DFT results

r2SCAN+SOC run on HP-Bi2O3 (space group P31c), electrons finished: highest power factor over relaxation time (with a coefficient of at least 100 microvolt per K, 300 K) = 2.4 ×10¹⁰ W/(m K² s), highest power factor over relaxation time (with a coefficient of at least 100 microvolt per K, 600 K) = 6.7 ×10¹⁰ W/(m K² s), highest power factor over relaxation time (with a coefficient of at least 100 microvolt per K, 900 K) = 18 ×10¹⁰ W/(m K² s)